{"compound": "GaAlAs₂ (P-4m2) with a substitutional S concentration of 6.8×10²⁰/cm³ (3.12% of As lattice sites)", "system": "ordered alloy, neutral dopants in a periodic supercell, undoped r2SCAN lattice parameters, without SOC", "method": "TASK on r²SCAN geometries", "remark": "not checked against measurements; the sampled k-points may miss some valleys", "Fermi level above the conduction band edge (undoped host with as many electrons in jellium) [eV]": 0.459}
{"compound": "non-crystalline In-Zn oxide of metal composition In:Zn = 5:1", "system": "O atom (bonded to 3 In at 2.01 to 2.17 Å), defect-free, melt-quenched sample 3", "method": "LAK on r²SCAN geometries", "remark": "such values missed their lab check; a learned potential made the glass", "quadrupole coupling C_Q of ¹⁷O [MHz]": -3.41}
{"compound": "ZB gallium arsenide", "system": "tantalum in an interstitial position, lowest-energy configuration for each charge state", "method": "DD-r²SCAN", "relaxation volume (charge +1, Fermi level at the valence band top) [Å³]": 14.6, "relaxation volume (charge +1, Fermi level at the conduction band bottom) [Å³]": 32.8, "slope of the formation energy with tensile biaxial strain in the (001) plane (charge +1, Fermi level at the valence band top) [meV/%]": -78, "slope of the formation energy with tensile strain under uniaxial stress along [110] (charge +1, Fermi level at the valence band top, minimum over orientations) [meV/%]": -48, "slope of the formation energy with tensile strain under uniaxial stress along [110] (charge +1, Fermi level at the valence band top, maximum over orientations) [meV/%]": -29}
{"compound": "non-crystalline In-Zn oxide of metal composition In:Zn = 1:1", "system": "In atom (bonded to 4 O; 3.68 Å from the defect) at an O vacancy (charge +2; the missing O was bonded to 3 In and 1 Zn; nearest metals Zn at 1.8 Å, In at 2.5 Å, In at 2.7 Å, In at 2.7 Å and Zn at 3.0 Å)", "method": "LAK on r²SCAN geometries", "remark": "such values missed their lab check, which had only other elements; a learned potential made the glass; includes a lasting rearrangement of the glass", "quadrupole coupling C_Q of ¹¹⁵In [MHz]": 300}
{"compound": "amorphous 1:2:1 indium-gallium-zinc oxide", "system": "Zn atom (bonded to 4 O at 1.97 to 2.07 Å), defect-free, melt-quenched sample 5", "method": "r²SCAN with semicore states", "remark": "such values missed their lab check; a learned potential made the glass", "quadrupole coupling C_Q of ⁶⁷Zn [MHz]": 16.6}
{"compound": "Na adatom on single-layer 1T-PtS₂", "method": "transition-state theory on HSE06//r²SCAN+rVV10 with r²SCAN+rVV10's prefactor", "remark": "the same calculation in r2SCAN+rVV10 missed its lab check on barriers; the program warned about an electronic state; may depend on the cell and k-mesh; only a scale, as the barrier is under 3 kT", "rate per path of hopping in the easiest direction (100 °C) [s⁻¹]": 1.5e+11, "rate per path of hopping in the easiest direction (250 °C) [s⁻¹]": 3.3e+11, "rate per path of hopping in the easiest direction (400 °C) [s⁻¹]": 5.2e+11}
{"compound": "β-gallium oxide", "space_group": "C2/m, No. 12", "system": "germanium–beryllium complex (Ge_Ga–Be_Ga), charge +1, spin 1/2, on the Ga site with 4 O at a mean 1.84 Å and the Ga site with 4 O at a mean 1.84 Å, about C1 symmetry, nucleus: Ga with 4 O at 1.84 to 1.87 Å, 3.35 Å from the atom with the most spin", "method": "r²SCAN on HSE06 geometries", "quadrupole coupling eQVzz/h of ⁶⁹Ga [MHz]": 21.4, "net spin on the atom (in its Voronoi cell) [electrons]": 0.000}
{"compound": "H₃O⁺-assisted hydrolysis of SiF₃–NHBH₂ (a cluster mimicking SiBN) at the Si–N bond in water", "system": "associative attack at 1 molar etchant, with 3 more water molecules included explicitly", "method": "r²SCAN-D4/SMD//B3LYP-D4", "remark": "this method missed its lab check; probably too high, as the hydronium must stay beside the bond", "Gibbs energy of the reactant complex relative to the separated reactants (25 °C) [kJ/mol]": 33.9, "Gibbs energy of the first transition state relative to the separated reactants (Si-O forms, 25 °C) [kJ/mol]": 51.1, "Gibbs energy of the first intermediate relative to the separated reactants (adduct, 25 °C) [kJ/mol]": 50.9, "Gibbs energy of the second transition state relative to the separated reactants (Si-O forms, 25 °C) [kJ/mol]": 89.0, "Gibbs energy of the second intermediate relative to the separated reactants (adduct, 25 °C) [kJ/mol]": 72.5, "Gibbs energy of the third transition state relative to the separated reactants (H transfer, 25 °C) [kJ/mol]": 71.2}
{"compound": "O vacancy with added H near the Al₂O₃/GaN(0001) interface", "system": "interface 2 between GaN (N face, (000-1)) and amorphous Al₂O₃, 1.1 Å into the Al₂O₃", "method": "HSE06", "remark": "one site in one model; the defect moves or rebonds away from this site; includes a wider rearrangement of the stack; not checked against measurements", "binding energy (positive if bound) relative to a free H atom (charge -1 before and after) [eV]": 2.19}
{"compound": "RhF₆(a) → RhF₅(a) + F(a) on the Rh(111) surface with a preadsorbed oxygen density of 9.9 atoms/nm²", "system": "1.01 nm² of surface per periodic cell", "method": "optB88-vdW//rev-vdW-DF2", "remark": "the same calculation in rev-vdW-DF2 missed its lab check on clean surfaces' barriers; the layer rearranges into a higher form than its reference, and a lower one may exist; the barrier may be too high, as the path starts above the reactants' lowest state; the search may have missed a lower arrangement of the layer; no saddle was found on the path", "energy of the proposed path's top above the adsorbed reactant [eV]": 1.38}
{"compound": "bare, unpassivated (110) InP", "system": "Si atom (bonded to 2 N and 2 C) of intact adsorbed SiMe2(NMe2)2, at a coverage of 0.68/nm²", "method": "r²SCAN on r²SCAN+rVV10 geometries", "Bader charge of Si (ground state) [e]": 2.93, "Bader charge of Si (with the core hole, counting its charge) [e]": 2.37, "adsorbate's gain of Bader electrons with the core hole (which overstates the charge transfer)": 0.14}
{"compound": "cubic zirconium nitride (ZrN)", "space_group": "Fm-3m, No. 225", "system": "nitrogen-site rhodium, element-rich limits at μi = μi(pure element) or where a vacancy formation energy reaches zero, other compounds neglected", "method": "RPBE on r²SCAN geometries", "remark": "not checked against measurements", "solution energy (Zr-rich, Rh from bulk Rh) [eV]": 2.43, "solution energy (N-rich, Rh from bulk Rh) [eV]": 4.40}